Simulation summary

Formula; Symmetry; Case; Method; Remark; Result
CrBa₃O₆; No. 36; -; HSE06 with spin–orbit coupling; The electrons are so heavy that they may hop rather than move in bands, which the calculation assumes; "ratio of a-axis electrical conductivity to relaxation time at 900 K without doping 1.5e-05 ×10¹⁸ per Ω m s; relaxation-time-normalized electrical conductivity of the undoped crystal parallel to the b axis at 900 K 1.2e-05 ×10¹⁸ per Ω m s; undoped conductivity σ along lattice vector c divided by scattering time τ at 900 K 0.00038 ×10¹⁸ per Ω m s"
SiO2; C2221; holes; HSE06 with spin–orbit coupling; -; "Seebeck coefficient α for a doping density of 1e+18/cm³ at 900 K 815 μV/K; Seebeck coefficient α for a doping density of 1e+19/cm³ at 900 K 617 μV/K; Seebeck coefficient α for a doping density of 1e+20/cm³ at 900 K 419 μV/K; Seebeck coefficient α for a doping density of 1e+21/cm³ at 900 K 224 μV/K"